Calculated properties

Compound	Symmetry	Method	Result
AlCa<sub>3</sub>Sb<sub>3</sub>	Pnma	r²SCAN	volume per atom 29.7 Å3/atom
Ca<sub>2</sub>F<sub>2</sub>O<sub>2</sub>	P-3m1	AFQMC on the volume (with the RPA's size correction)	volume from auxiliary-field quantum Monte Carlo 13.83 Å3/atom; volume correction ΔV/V from AFQMC 2.5 %; B<sub>AFQMC</sub> 83.5 GPa
KSbO3-type Bi<sub>3</sub>Ir<sub>3</sub>O<sub>11</sub>	-	r²SCAN	computed band gap 0.00 eV
cubic perovskite F<sub>3</sub>MgNa	-	diffusion Monte Carlo on cohesion (with LDA's fixed nodes, against r2SCAN+rVV10)	ΔE<sub>coh</sub> (DMC − DFT) -0.07 eV atom⁻¹
Bi13O20	I23	HSE	computed minimum direct band gap 2.49 eV; crystal density 9.10 g/cm3; ΔE vs. competing phases 35 meV per atom
Fe<sub>4</sub>Pt	R-3m	r²SCAN	bulk modulus 189 GPa
As<sub>3</sub>K<sub>5</sub>Sn	P2<sub>1</sub>/c	r2SCAN+rVV10	bulk modulus 20 GPa
ZrNF	P21/c	HSE	computed minimum direct band gap 3.75 eV